DFT results

When As2 Ba1 Lu2 (space group I4/mmm) is calculated with hybrid DFT (HSE06), the B_0 is 37 GPa.
We ran PBEsol+DMFT on titanium monosulphide (space group P-6m2) and found that its largest paramagnetic-state d-shell local moment at long times is 0.033 Bohr magnetons, its highest instantaneous on-site magnetic moment of the d electrons is 1.580 Bohr magnetons and its effective mass enhancement is 1.195.